With PBEsol with spin–orbit coupling, we obtain for Pd6Sn2As (P-62m) a resistivity at 300 K with current parallel to a of 18 μΩ·cm and a resistivity parallel to c at 300 K of 17 μΩ·cm. Calculations on VRhSn (F$\bar{4}$3m, No. 216) with DFT (r2SCAN) (remark: signs depend on the cell's orientation) yield an ionic Pockels coefficient r41 of -0.84 pm/V. With PBEsol with spin–orbit coupling, we obtain for L10 AgAu (P4/mmm, No. 123) a resistivity at 300 K with current parallel to a of 2.6 μΩ·cm and a resistivity parallel to c at 300 K of 2.7 μΩ·cm. Calculations on n-type carriers in AgBiO$_{3}$ (R$\bar{3}$, No. 148) with r2SCAN with spin–orbit coupling (remark: The undoped crystal's own electrons and holes change the coefficient by 10 μV/K or more up to 10²⁰ per cm³ at 300 K, up to 10²⁰ at 600 K and up to 10²⁰ at 900 K, and the second set's often at heavier doping and lower temperature too. Those values hang on the overlap, and on giving electrons and holes the same relaxation time. r2SCAN can close a real gap. HSE06 gives these bands no gap) yield an absolute Seebeck coefficient S(T = 600 K) at doping level N = 1e+18 cm⁻³ of -43 μV/K, an absolute Seebeck coefficient S(T = 600 K) at doping level N = 1e+19 cm⁻³ of -44 μV/K, an absolute Seebeck coefficient S(T = 600 K) at doping level N = 1e+20 cm⁻³ of -46 μV/K and an absolute Seebeck coefficient S(T = 600 K) at doping level N = 1e+21 cm⁻³ of -26 μV/K.